DFT results

When substitutional P–V_Ru pair diffusion along the Σ3 (112)[1-10] symmetric tilt grain boundary in CsCl-type RuAl is calculated with RPBE (remark: not checked against measurements; the defect's lowest form includes an antisite, and might come apart; a path might leave an antisite behind), the ΔEm ([1-10]) is 2.26 eV and the ΔEm ([11-1]) is 2.93 eV. We ran DFT-PBEsol on diffusion of the Al self-interstitial along the (01-12) twin boundary in corundum Al2O3 (Q = +3) (remark: the same calculation in r2SCAN missed its lab check; no finite-size charge correction) and found that its ΔEm ([2-1-10]) is 2.69 eV, its ΔEm ([01-1-1]) is 2.13 eV and its lowest-direction migration energy relative to bulk is 0.78 eV. When Ru diffusing by the vacancy mechanism in NbAl3 (space group I4/mmm) (from substitutional Ru on the Al sublattice plus an Al vacancy, the most stable pair having Ru on an Nb site) is calculated with PBEsol on r²SCAN geometries (remark: not checked against measurements; activation energies built on it missed their lab check), the migration energy in the (001) plane is 1.05 eV, the upper bound on the migration barrier for three-dimensional diffusion is 1.64 eV and the highest saddle-point energy for solute jumps, relative to the most stable solute–vacancy pair is 1.05 eV. When Cr migration by the vacancy mechanism in TiAl3 (space group I4/mmm) (starting from Cr on Al's site and a vacancy of Al, whose lowest pair has Cr moved to Ti's site) is calculated with PBEsol on r²SCAN geometries (remark: not checked against measurements; an upper bound; activation energies built on it missed their lab check), the migration energy in the (001) plane is 1.14 eV, the upper bound on the migration barrier for three-dimensional diffusion is 1.43 eV and the highest saddle-point energy for solute jumps, relative to the most stable solute–vacancy pair is 0.87 eV.